Computed values

Crystal & Functional & Valence band discontinuity ΔEv (positive if higher in SiC) [eV] & Conduction band discontinuity ΔEc (positive if higher in SiC) [eV] \\
\hline
4H SiC(11-20)/monoclinic HfZrO4(001) [ferroelectric hafnia (100)] heterojunction & r2SCAN+rVV10 with HSE06 band edges & 2.92 & 0.340 \\